{"formula": "LaC2BrO6", "sg": "No. 15", "xc": "r²SCAN", "field gradient Vzz (La) [×10²¹ V/m²]": -14.6, "field gradient's asymmetry (La)": 0.30, "quadrupole coupling size (La) [MHz]": 72.7, "highest NQR line (La) [MHz]": 15.4, "field gradient Vzz (C) [×10²¹ V/m²]": 2.67, "field gradient's asymmetry (C)": 0.39}
{"formula": "Hf4SiTe5", "sg": "No. 12", "xc": "r²SCAN+rVV10", "field gradient Vzz (Si) [×10²¹ V/m²]": -0.73, "field gradient's asymmetry (Si)": 0.10}